formula & symmetry & case & functional & remark & ²⁹Si a_iso [MHz] & b(²⁹Si) (A∥ = a + 2b) [MHz] \\
\hline
Si & - & platinum–tin defect pair (PtSi–SnSi), charge +1, spin 1/2, about Cs symmetry, nucleus: Si with 4 Si at 2.35 Å, 3.76 Å from the atom with the most spin, mean of 2 alike & r2SCAN on HSE06 geometries & the isotropic part lacks core polarization & -19.6 & -4.04 \\
4H-SiC & P63mc, no. 186 & ruthenium replacing silicon (RuSi), 4H polytype, charge +1, spin 1/2, on the hexagonal site of Si, about C1 symmetry, nucleus: Si with 4 C at 1.87 to 1.92 Å, 3.1 Å from the atom with the most spin & r2SCAN on HSE06 geometries & sensitive to the k-mesh; the isotropic part lacks core polarization & -33.7 & -4.02 \\